First-principles data

PbSiGe2 [R3m] by DFT-LDA → density of electronic states g(E) within roughly 0.4 eV on either side of the Fermi level 0.152 states/eV per atom
HfBiZn [Pmmn], (2,2) superlattice by DFT-LDA → density of electronic states g(E) within roughly 0.4 eV on either side of the Fermi level 0.521 states/eV per atom
Hf2ZrCN2 [P3m1] by DFT (PBE) → density of electronic states g(E) within roughly 0.4 eV on either side of the Fermi level 0.267 states/eV per atom
rock salt hafnium(III) nitride [Fm-3m] by MS2 → density of electronic states g(E) within roughly 0.4 eV on either side of the Fermi level 0.299 states/eV per atom
half-Heusler MgCuSb by rev-vdW-DF2 → density of electronic states g(E) within roughly 0.4 eV on either side of the Fermi level 0.148 states/eV per atom
TaTiNb2Re4 [P2/m], 1 + 1 superlattice by DFT (PBE) → density of electronic states g(E) within roughly 0.4 eV on either side of the Fermi level 0.561 states/eV per atom
Hf3CN [R-3] by DFT (PBEsol) → density of electronic states g(E) within roughly 0.4 eV on either side of the Fermi level 0.542 states/eV per atom
WSiC2 [I-42d] by DFT (PBEsol) → density of electronic states g(E) within roughly 0.4 eV on either side of the Fermi level 0.568 states/eV per atom
La6LuSc [Pmm2], (1,1) superlattice by DFT (PBEsol) → density of electronic states g(E) within roughly 0.4 eV on either side of the Fermi level 1.626 states/eV per atom
RuPd [R-3m], (1,1) superlattice by DFT (PBEsol) → density of electronic states g(E) within roughly 0.4 eV on either side of the Fermi level 1.310 states/eV per atom
MnFeNi2Ge2 [P-6m2], 2 + 2 superlattice by revPBE → density of electronic states g(E) within roughly 0.4 eV on either side of the Fermi level 0.774 states/eV per atom, spin polarization around the Fermi energy -38.91 %, largest atomic spin magnetic moment 3.048 μ_B
ordered NiGe0.25Si0.75 [Pm] by DFT (PBEsol) → density of electronic states g(E) within roughly 0.4 eV on either side of the Fermi level 0.281 states/eV per atom
HfTiCN [P3m1] by vdW-DF-cx → density of electronic states g(E) within roughly 0.4 eV on either side of the Fermi level 0.377 states/eV per atom
ordered CdTe0.5Se0.5 [P4/mmm], (3,3) superlattice by DFT (PBEsol) (remark: doubtful) → density of electronic states g(E) within roughly 0.4 eV on either side of the Fermi level 0.283 states/eV per atom
ordered Ta0.5Nb0.5As0.5P0.5 [Pmm2], (1,1) superlattice by DFT (PBE) → density of electronic states g(E) within roughly 0.4 eV on either side of the Fermi level 0.245 states/eV per atom
Li2VSeS [Cmm2], 2 + 2 superlattice by DFT (PBEsol) → density of electronic states g(E) within roughly 0.4 eV on either side of the Fermi level 0.510 states/eV per atom, spin polarization around the Fermi energy 52.81 %, largest atomic spin magnetic moment 2.474 μ_B
TiSnS2TeSe [P3m1], (2,2) superlattice by PBE+D3(BJ) → density of electronic states g(E) within roughly 0.4 eV on either side of the Fermi level 0.339 states/eV per atom
ordered Hf0.5Zr0.5TiNbN3 [P3m1], (1,1) superlattice by DFT (PBE) → density of electronic states g(E) within roughly 0.4 eV on either side of the Fermi level 0.398 states/eV per atom
MoB2 [P63/mmc] by DFT (PBE) → density of electronic states g(E) within roughly 0.4 eV on either side of the Fermi level 0.265 states/eV per atom
NbWGe2Si2 [Cmmm] by DFT (PBE) → density of electronic states g(E) within roughly 0.4 eV on either side of the Fermi level 0.287 states/eV per atom
Ti2PdZn [P4/mmm] by DFT-LDA → density of electronic states g(E) within roughly 0.4 eV on either side of the Fermi level 1.108 states/eV per atom
Co2NiPtCu4 [P4mm], (2,2) superlattice by DFT (PBE) → density of electronic states g(E) within roughly 0.4 eV on either side of the Fermi level 0.839 states/eV per atom, spin polarization around the Fermi energy -54.31 %, largest atomic spin magnetic moment 1.694 μ_B
VCrMo2N4 [P-3m1], 1 + 1 superlattice by DFT-LDA (remark: doubtful) → density of electronic states g(E) within roughly 0.4 eV on either side of the Fermi level 0.583 states/eV per atom
CuAuAgIn [P4/mmm], (2,2) superlattice by DFT (PBE) → density of electronic states g(E) within roughly 0.4 eV on either side of the Fermi level 0.269 states/eV per atom